DFT results

* GaMoOBr4 (C2), on the lattice of MoGaOCl4: HSE06 net magnetic moment μ 0.1 μB/atom